Simulation summary

ωB97X-D3(BJ) predicts that gaseous Ru(CO)4(thf)⁺ (doublet, cation of: tetracarbonyl(tetrahydrofuran)ruthenium) has a ZPE of 4.170 eV.
ωB97X-D3(BJ) gives gaseous Si(O)Me (name: methyloxosilicon) a ZPE of 1.063 eV, a lowest vibrational frequency in the harmonic approximation of 79 cm^-1 and a max. harmonic vib. freq. of 3182 cm^-1.
ωB97X-D3(BJ) gives gaseous Ru(EtCp)⁻ (triplet, anion of: (ethylcyclopentadienyl)ruthenium) (remark: a ground state's spin is unsure) a ZPE of 3.768 eV.
ωB97X-D3(BJ) gives gaseous FeH(CO)3 (name: tricarbonylhydridoiron) a ZPE of 0.870 eV, a lowest vibrational frequency in the harmonic approximation of 82 cm^-1 and a max. harmonic vib. freq. of 2208 cm^-1.
ωB97X-D3(BJ) predicts that gaseous Nb(OEt)4⁻ (singlet, anion of: tetraethoxoniobium) has a ZPE of 7.615 eV.
ωB97X-D3(BJ) predicts that gaseous RhCl2Br (name: bromodichlororhodium) (remark: a ground state's spin is unsure) has a ZPE of 0.090 eV.
ωB97X-D3(BJ) predicts that gaseous Ni(MeCp)⁻ (triplet, anion of: (methylcyclopentadienyl)nickel) (remark: a ground state's spin is unsure) has a ZPE of 2.952 eV.
ωB97X-D3(BJ) predicts that gaseous MoO(OEt)⁺ (triplet, cation of: ethoxooxomolybdenum) has a ZPE of 2.004 eV.
ωB97X-D3(BJ) gives gaseous TaEt (name: ethyltantalum) a ZPE of 1.701 eV, a lowest vibrational frequency in the harmonic approximation of 112 cm^-1 and a max. harmonic vib. freq. of 3125 cm^-1.
ωB97X-D3(BJ) predicts that gaseous AlCl3⁻ (doublet, anion of: aluminium trichloride) has a ZPE of 0.108 eV.
ωB97X-D3(BJ) gives gaseous SnCl3(OMe)⁻ (doublet, anion of: trichloro(methoxo)tin) a ZPE of 1.203 eV.
ωB97X-D3(BJ) gives gaseous Se(NMe2)(OH) (name: (dimethylamido)(hydroxo)selenium) a ZPE of 2.653 eV.
ωB97X-D3(BJ) gives gaseous Ni(CO)3(CNMe) (name: tricarbonyl(methyl isocyanide)nickel) a ZPE of 1.952 eV.
ωB97X-D3(BJ) predicts that gaseous SiH2(NMe2)2⁺ (doublet, cation of: bis(dimethylamino)silane) has a ZPE of 4.971 eV.
ωB97X-D3(BJ) predicts that gaseous GaMe2F (name: fluorodimethylgallium) has a ZPE of 2.011 eV.
ωB97X-D3(BJ) gives gaseous Zr(OiPr)2 (name: diisopropoxozirconium) (remark: a ground state's spin is unsure) a ZPE of 5.361 eV.
ωB97X-D3(BJ) gives gaseous Ga(MeCp)Me2⁻ (doublet, anion of: dimethyl(methylcyclopentadienyl)gallium) a ZPE of 4.917 eV.
ωB97X-D3(BJ) predicts that gaseous GaBr3(NHMe2)⁺ (doublet, cation of: tribromo(dimethylamine)gallium) has a ZPE of 2.712 eV.
ωB97X-D3(BJ) predicts that gaseous tBuI (name: tert-butyl iodide) has a ZPE of 3.333 eV.
ωB97X-D3(BJ) predicts that gaseous NiHBr⁺ (doublet, rearranged, cation of: bromohydridonickel) has a ZPE of 0.206 eV.
ωB97X-D3(BJ) gives gaseous Me2SO⁺ (doublet, cation of: dimethyl sulfoxide) a ZPE of 2.171 eV.
ωB97X-D3(BJ) gives gaseous AsOF2⁻ (singlet, anion of: difluorooxoarsenic) a ZPE of 0.181 eV.
ωB97X-D3(BJ) predicts that gaseous SnH2(NH3) (name: amminedihydridotin) has a ZPE of 1.368 eV, a lowest vibrational frequency in the harmonic approximation of 92 cm^-1 and a max. harmonic vib. freq. of 3639 cm^-1.
ωB97X-D3(BJ) predicts that gaseous Ru(allyl)(CO)2 (name: (allyl)dicarbonylruthenium) has a ZPE of 2.391 eV.